Simulation summary

Formula  Symmetry  Case  Theory  Result
monoclinic Cu2B2S3Se  No. 5  (001) biaxial strain, ε = -1%  mBJ  theoretical smallest direct gap 2.118 eV
rhombohedral LiCaRuGa3 intermetallic  No. 160  (0001) plane strained biaxially by +1.5%, remaining dimensions unchanged  r2SCAN  softest optical mode frequency at q = 0 (negative if unstable) 112.5 cm^-1